{"formula": "Cl-terminated Ge(110)", "case": "reaction AsH3(g) + Cl* → AsH2* + HCl(g) (exchange with a surface group; the two bonds swap partners) at a surface Ge atom, surface supercell of 1.36 nm²", "xc": "ωB97M-V//r2SCAN+rVV10", "remark": "not checked against measurements; includes the strain of a crowded layer", "activation barrier (from the adsorbed state) [eV]": 2.31, "transition-state energy (relative to the separated reactants) [eV]": 2.09, "reverse barrier (from the adsorbed products) [eV]": 2.50, "overall barrier (largest rise from any state to a later one, desorption included) [eV]": 2.31}
{"formula": "fluorinated (-111)-oriented slab of monoclinic ZrO2 with 18.0 × 10¹⁴ fluorine atoms per cm²", "case": "ligand transfer F* + SiCl4 → Cl* + SiFCl3, which hands Cl to a top Zr atom (originally bonded to 5 F and 3 O; already with 1 Cl in place of as many F), cell area 1.33 nm²", "xc": "HSE06-D3(BJ)//r2SCAN+rVV10", "remark": "r2SCAN+rVV10 missed its lab check on barriers; a higher saddle may lie on the way; the starting surface has a lower form; the surface is metastable, as it has a lower form", "activation barrier (from the adsorbed state) [eV]": 1.19, "transition-state energy (relative to the separated reactants) [eV]": 0.59, "reverse barrier (from the adsorbed products) [eV]": 0.58}
{"formula": "α-cristobalite SiO2(101) surface with 4.9 single silanol groups/nm²", "case": "reaction O-SiH2(NMe2)* + H2O → O-SiH2(OH)* + HNMe2 (co-reactant's ligand exchange; following O-H* + SiH2(NMe2)2 → O-SiH2(NMe2)* + HNMe2; the grafted Si is bonded to one O of the surface), simulation cell of area 1.63 nm²", "xc": "HSE06-D3(BJ)//r2SCAN+rVV10", "remark": "r2SCAN+rVV10 missed its lab check on barriers", "activation barrier (from the adsorbed state) [eV]": 0.69, "transition-state energy (relative to the separated reactants) [eV]": -0.01, "reverse barrier (from the adsorbed products) [eV]": 0.69, "overall barrier (largest rise from any state to a later one, desorption included) [eV]": 0.69}
{"formula": "Si0.5Ge0.5(100)-(2×1):H (one H per dimer atom)", "case": "etch step (*Ge)(*Si)Si(OH)2 + H2O(g) + H2O(g) → (*Si)Si(OH)3 + *GeH + H2O(g) (H2O breaking the Si-Ge back bond, with a second H2O as the proton's relay; once the site has reacted with 1 H2O), the Si whose 2.40 Å bond is severed, initially bonded to O (1.64, 1.65 Å), Si (2.36 Å) and Ge (2.40 Å), simulation cell of 1.22 nm²", "xc": "RPBE//r2SCAN+rVV10", "remark": "r2SCAN+rVV10 missed its lab check on barriers; one random arrangement of the alloy", "activation barrier (from the adsorbed state) [eV]": 1.64, "transition-state energy (relative to the separated reactants) [eV]": 1.17, "reverse barrier (from the adsorbed products) [eV]": 1.20}
{"formula": "bare (0001) surface of α-Al2O3", "case": "reaction SiCl3* → SiCl2* + Cl* (further dissociation; following Si2Cl6 → SiCl3* + SiCl3*; the grafted Si is bonded to one O of the surface; SiCl3 = trichlorosilyl), surface supercell of 1.37 nm²", "xc": "rev-vdW-DF2//r2SCAN+rVV10", "remark": "not checked against measurements", "activation barrier (from the start of the path) [eV]": 0.10, "reverse barrier [eV]": 0.00}
{"formula": "organosilicate glass (SiCOH) with CH3/Si = 1/3 (Si30C10O55H30 model)", "case": "reaction Si-CH3 + H2S → Si-SH + CH4 of one molecule with one Si-CH3 bond, at the bond with the lowest TS energy found", "xc": "PBE0-D3(BJ) on r2SCAN+rVV10 geometries", "remark": "barely checked against measurements; the glass is a bond-switching model; probably about 0.2 eV too low, to judge by coupled cluster on molecules", "activation barrier (from the molecule's lowest state beside the bond) [eV]": 2.50}
{"formula": "otherwise clean InSb(110)", "case": "reaction CH3* + H* → CH4(g) (recombinative desorption) at two top atoms that face each other across a trough (In-CH3 and Sb-H), 1.80 nm² cell", "xc": "HSE06-D3(BJ)//r2SCAN+rVV10", "remark": "r2SCAN+rVV10 missed its lab check on barriers", "activation barrier [eV]": 0.92, "reverse barrier (from the adsorbed products) [eV]": 2.17}
{"formula": "bare wurtzite ZnO(10-10)", "case": "ligand transfer O* + POCl3 → O-POCl2* + Cl*, which hands Cl to a top Zn atom (originally bonded to 3 O), 1.34 nm² cell", "xc": "r2SCAN+rVV10", "remark": "not checked against measurements", "activation barrier (from the adsorbed state) [eV]": 0.21, "transition-state energy (relative to the separated reactants) [eV]": -0.89, "reverse barrier [eV]": 2.60}
{"formula": "H-terminated Si(110) with one H per top-layer Si atom", "case": "reaction Si-H* + SiH3(NiPr2) → Si-SiH3* + HNiPr2 (ligand exchange on a hydrogen-ended surface), surface supercell of 1.25 nm²", "xc": "rev-vdW-DF2//r2SCAN+rVV10", "remark": "not checked against measurements", "activation barrier (from the adsorbed state) [eV]": 1.06, "transition-state energy (relative to the separated reactants) [eV]": 0.62, "reverse barrier (from the adsorbed products) [eV]": 0.88, "overall barrier (largest rise from any state to a later one, desorption included) [eV]": 1.06}
{"formula": "otherwise H-passivated 3C-SiC(001)-2×1", "case": "reaction SiF4(g) → SiF3* + F* (dissociative adsorption) at the two atoms of one dimer (bare Si and bare Si), surface supercell of 1.52 nm²", "xc": "RPBE//r2SCAN+rVV10", "remark": "r2SCAN+rVV10 missed its lab check on barriers", "activation barrier (from the adsorbed state) [eV]": 0.34, "transition-state energy (relative to the separated reactants) [eV]": 0.50, "reverse barrier [eV]": 2.44, "overall barrier (largest rise from any state to a later one) [eV]": 0.50}
{"formula": "hydroxylated rutile SnO2(110) with 4.7 terminal and 4.7 bridging OH groups per nm²", "case": "reaction O-H* + O-SnMe3* → (O)2SnMe2* + CH4 (later ligand exchange; following O-H* + SnMe4 → O-SnMe3* + CH4; the grafted Sn is bonded to one O of the surface), surface supercell of 1.29 nm²", "xc": "rev-vdW-DF2//r2SCAN+rVV10", "remark": "r2SCAN+rVV10 missed its lab check on barriers; sensitive to the slab's thickness", "activation barrier [eV]": 1.13, "reverse barrier (from the adsorbed products) [eV]": 1.46}
{"formula": "monoclinic HfO2(-111) with hydroxyl coverages of 2.3 OH/nm² (terminal) and 2.3 OH/nm² (bridging)", "case": "reaction O-Hf(OtBu)3* + H2O → O-Hf(OH)(OtBu)2* + tBuOH (co-reactant's ligand exchange; following O-H* + Hf(OtBu)4 → O-Hf(OtBu)3* + tBuOH; the grafted Hf is bonded to two O of the surface), surface supercell of 1.31 nm²", "xc": "rev-vdW-DF2//r2SCAN+rVV10", "remark": "r2SCAN+rVV10 missed its lab check on barriers; a higher saddle may lie on the way; the barrier may be largely the molecule's release from another site; the saddle may be that of another motion", "activation barrier (from the adsorbed state) [eV]": 1.31, "transition-state energy (relative to the separated reactants) [eV]": 0.12, "reverse barrier (from the adsorbed products) [eV]": 1.47}
{"formula": "fluorinated β-Ga2O3(010), with 2.9 terminal F and 8.7 bridging F per nm²", "case": "etch step *GaF2 + HCl(g) → *GaF2-Cl + H (on 1 O) (HCl splitting its H-Cl bond), at a site with one Ga that starts bonded to F at 1.75, F at 1.99, O at 1.87, O at 1.87 and O at 2.05 Å, 1.37 nm² cell", "xc": "HSE06-D3(BJ)//r2SCAN+rVV10", "remark": "not checked against measurements; the surface is metastable, as it has a lower form", "activation barrier (from the adsorbed state) [eV]": 0.52, "transition-state energy (relative to the separated reactants) [eV]": -0.10, "reverse barrier [eV]": 0.54}
{"formula": "clean GaN (10-10)", "case": "reaction N2H4(g) → N2H3* + H* (dissociative adsorption; N2H3 goes to the Ga atom and H to the N atom) at two top atoms that face each other across a trough (bare Ga and bare N), surface supercell of 1.32 nm²", "xc": "HSE06-D3(BJ)//r2SCAN+rVV10", "remark": "r2SCAN+rVV10 missed its lab check on barriers", "activation barrier (from the adsorbed state) [eV]": 0.16, "transition-state energy (relative to the separated reactants) [eV]": -1.94, "reverse barrier [eV]": 0.65}
{"formula": "clean GaSb (110)", "case": "reaction Al(CH3)3(g) → Al(CH3)2* + CH3* (dissociative adsorption; Al(CH3)2 goes to the Sb atom and CH3 to the Ga atom) at two bonded surface atoms (bare Ga and bare Sb), surface supercell of 1.58 nm²", "xc": "rev-vdW-DF2//r2SCAN+rVV10", "remark": "r2SCAN+rVV10 missed its lab check on barriers", "activation barrier (from the adsorbed state) [eV]": 0.15, "transition-state energy (relative to the separated reactants) [eV]": -0.42, "reverse barrier [eV]": 0.41, "overall barrier (largest rise from any state to a later one) [eV]": 0.15}
{"formula": "fluorinated anatase TiO2(001), with 4.7 terminal F per nm²", "case": "etch step HBr(g) → Br (on 1 Ti) + H (on 1 O), with the surface's Ti-F formed (HBr splitting its H-Br bond, starting over Ti and O), 1.28 nm² cell", "xc": "rev-vdW-DF2//r2SCAN+rVV10", "remark": "not checked against measurements; a higher saddle may lie on the way; the saddle covers only a later part of the step", "activation barrier (from the adsorbed state) [eV]": 0.25, "transition-state energy (relative to the separated reactants) [eV]": 0.01, "overall barrier (largest rise from any state to a later one) [eV]": 0.25}